Simulation summary

Si3N4, N knock-on, β-Si3N4 structure, on a threefold axis, bonded to 3 Si, 182-atom cell at 0 K, kicked about 3° off the line of one of its bonds, towards that neighbour, 3° from pointing at a bonded neighbour, 87° from the c axis, on a line that passes 0.1 Å from the Si atom 1.7 Å ahead, one trajectory after a recoil of 51.4 eV
functional: r2SCAN molecular dynamics
number of surviving interstitials, off-site atoms and antisites: 2
number of replacement atoms (excluding antisites): 0.00
final distance of the primary recoil atom from its original lattice site: 1.4 angstrom